TASK gives N on O's site near the interface of amorphous SiO2 on β-Ga2O3(-201) (β-Ga2O3, 3.1 Å from interface 1) (remark: one site in one model; shallow levels aren't counted) a stable charge with the Fermi level at the VBM of β-Ga2O3 of 1 e and a favored defect charge state with the Fermi level at E_C of β-Ga2O3 of -1 e. r2SCAN meta-GGA gives an O vacancy with 2 N in place of 2 O beside it near the interface of amorphous Al2O3 on β-Ga2O3(-201) (at a depth of 1.1 Å in amorphous Al2O3 from interface 1) (remark: one site in one model; shallow levels aren't counted; involves a charge at which two N have bonded as N2 or its anion; the defect moves or rebonds away from this site; includes a wider rearrangement of the stack) a stable charge with the Fermi level at the VBM of β-Ga2O3 of 2 e and a favored defect charge state with the Fermi level at E_C of β-Ga2O3 of 0.00 e.